extra rhodium atom in fluorosilicate glass (SiOF) with F content of 7%, midgap Fermi level
functional: r²SCAN+rVV10 on r²SCAN geometries
remark: not checked against measurements; the glass is a bond-switching model
minimum-energy charge state q: 1 e

hydroxylated (0001) surface of α-Al2O3 with a bridging OH density of 15.3 nm⁻², Ga atom (bonded to C, and to O of the surface) of intact adsorbed GaMe, 0.73 nm⁻² coverage
functional: r²SCAN ΔSCF on r²SCAN+rVV10 geometries
remark: not checked against measurements
core-level Ga 2p3/2 binding-energy shift (relative to Ga bonded to C in gaseous GaMe): -2.77 eV
initial-state part of the Ga 2p3/2 shift (relative to Ga bonded to C in gaseous GaMe): -1.21 eV
final-state (screening) part of the Ga 2p3/2 shift (relative to Ga bonded to C in gaseous GaMe): -1.56 eV

Al (Fm-3m, no. 225), F-N complex (off-center substitutional F at the Al site, interstitial N), 108-atom host supercell
functional: PBEsol on rescaled r²SCAN geometries
remark: not checked against measurements; takes r2SCAN's k-mesh correction, which is too large for this functional; may include binding to the vacancy beside F; the interaction reaches far, so further shells and periodic images may matter
binding energy of the lowest-energy configuration found (positive = attractive): 0.328 eV

amorphous SiO2 (4.1 OH/nm²), etch step (*O)2SiF2 + HF(g) + HF(g) → (*O)SiF3 + *OH + HF(g) (HF breaking the Si-O back bond, with a second HF as the proton's relay; once the site has reacted with 1 HF), starting geometry around one Si atom: Si-F bonds of 1.57 and 1.57 Å, Si-O bonds of 1.61 and 1.61 Å, in a cell of 1.45 nm²
functional: r²SCAN+rVV10
remark: one patch of a glass that a learned potential made; one site of one small amorphous model; the surface is metastable, as it has a lower form
r(Si-F) at the TS, bond formed: 1.91 Å
r(F-H) at the TS, bond formed: 1.14 Å
r(O-H) at the TS, bond formed: 1.18 Å
F-H interatomic distance at the saddle point, shorter of two bonds the reaction breaks: 1.15 Å
F-H distance at the transition state, a bond that the reaction breaks, longer of two: 1.18 Å
interatomic Si-O distance in the activated complex (bond cleaved by the reaction): 1.75 Å

otherwise clean Si(001)-2×1, with one Ge atom in the nearest like top site that isn't bonded to the site, reaction BH2* → BH* + H* (decomposition of an adsorbed fragment; the group's H moves to a surface Si atom that is three or more bonds from its site, and its B atom bonds to a surface Si atom that is two bonds from its site) at the two atoms of one dimer (Si-BH2 and Si-H), 2.36 nm² cell
functional: r²SCAN+rVV10
remark: not checked against measurements; a bare dimer is flat rather than buckled in some state; the surface rearranged as it relaxed
ΔE_rxn: -0.61 eV
ΔE_r (product at best site found): -0.78 eV

free-standing HfO2 slab (parent phase: monoclinic P21/c, orientation: (010), cation layers: 6), double-sided NH3 adsorption, 2 per side per 26 Å² cell
functional: one-shot HSE06 on r²SCAN+rVV10 orbitals and geometries
remark: this method missed its lab check; sensitive to the arrangement of H; the k-mesh can miss a band edge
average bulk-referenced IP of the two surfaces: 5.46 eV

gaseous OsO2F2, name: difluorodioxoosmium
functional: ωB97M-V//ωB97X-D3(BJ)
osmium 5d content of the orbital containing the added electron in the relaxed negative ion: 56 %
oxygen 2p content of the orbital containing the added electron in the relaxed negative ion: 29 %
fluorine 2p content of the orbital containing the added electron in the relaxed negative ion: 12 %
RMS radius of the excess-electron orbital in the relaxed anion: 1.4 Å

bare Ru(0001) surface, reaction [C5H9O2]* + HfCp(NMe2)3 → NMe2* + [C5H9O2]Hf(C5H5)(NMe2)2* (HfCp(NMe2)3 = (cyclopentadienyl)tris(dimethylamido)hafnium) at a full inhibitor layer of pivalic acid (bound by tBuCOOH → C5H9O2* + ½ H2; 3.8 per nm²), less one molecule per cell,, A = 1.57 nm², P = 10 Pa
functional: transition-state theory on r²SCAN+rVV10
remark: not checked against measurements; from a constrained structure, not a true saddle; with estimated vibrations
log10(ν / s⁻¹) of the reaction out of the adsorbed state at 250 °C: 8.4
lg(k/s⁻¹) for the reaction starting from the adsorbed state, 250 °C: -12.7

gaseous ZrCl(OH)3, name: chlorotrihydroxozirconium
functional: r²SCAN-D4//ωB97X-D3(BJ)
remark: not checked against measurements; the ion is at best metastable
vertical photodetachment energy of the anion: 1.45 eV

the gas-phase dissociative electron attachment e⁻ + AsOCl3 → AsCl3 + O⁻
functional: r²SCAN-D4//ωB97X-D3(BJ)
remark: not checked against measurements
thermochemical threshold at 0 K: 1.58 eV

polar Pca2₁ Hf0.5Zr0.5O2 containing Ba on 3.12% of cation sites together with compensating O-site vacancies on 1.56% of O sites, (001) layer biaxially strained by +1%, one Zr16Hf15BaO63 quasirandom cell, no configurational averaging
functional: DFT-LDA
remark: not checked against measurements
lattice parameter a: 5.269 Å
lattice parameter b: 5.049 Å
unit-cell dimension along the c axis: 5.007 Å

reaction CH3C(O)NCH* + O* → CH3C(O)NC* + OH* on the Ir(111) surface
functional: r²SCAN+rVV10//rev-vdW-DF2
remark: the same calculation in rev-vdW-DF2 missed its lab check
activation energy E_a (reference: reactants adsorbed separately): 1.62 eV

glassy InGaZnO4, reaction Ga-O + H2 → Ga-H + H-O of one molecule with one Ga-O bond, at one 1.89 Å bond of the attacked GaO5 unit, selected for low transition-state energy, the leaving O bound to 2 Ga and 1 Zn at 96° and 149° from the bond
functional: r²SCAN+rVV10
remark: a learned potential made the glass; other bonds change too; reducing the cations instead may be far more favourable; the attacked bond doesn't fully break
ZPE of the transition state minus that of the free gas and the empty glass: 0.12 eV
ZPE correction to the reaction energy (from the gas-phase molecule and pristine glass): 0.20 eV

bare Cu(111), (cyclopentadienyl)tris(dimethylamido)hafnium adsorbed on a full inhibitor layer of 1-octanethiol (bound by OctSH → C8H17S* + ½ H2; 6.1 per nm²), 1.48 nm² cell, gas at 10 Pa
functional: transition-state theory on rev-vdW-DF2//r²SCAN+rVV10
remark: not checked against measurements; with estimated vibrations
log10 of the fractional coverage of physisorbed or chemisorbed intact molecules in equilibrium with the gas at 250 °C, not counting reactions: -11.7

gaseous Sn(SiH3)2, name: bis(silyl)tin
functional: ωB97M-V//ωB97X-D3(BJ)
cation relaxation energy (E_rearranged − E_neutral geometry): -0.91 eV
ΔE_relax (anion, neutral geometry → anion geometry): -0.15 eV

a shorted capacitor of tetragonal (P4mm) BaTiO3 (001) between SrO-ended SrRuO3(001) electrodes, 17 cation planes thick, ending in TiO2, at -3% biaxial strain, cubic perovskite SrRuO3 strained to fit the film, abrupt single-domain model, planes counted from the interface that the polarization points away from
functional: r²SCAN+rVV10
remark: not checked against measurements
DOS(E_F) of cation plane 7: 4.1e-08 per eV per cation
DOS(E_F) of cation plane 8: 1.1e-09 per eV per cation
DOS(E_F) of cation plane 9: 1.2e-07 per eV per cation
DOS(E_F) of cation plane 10: 3.3e-09 per eV per cation
DOS(E_F) of cation plane 11: 1.7e-06 per eV per cation
DOS(E_F) of cation plane 12: 7.5e-08 per eV per cation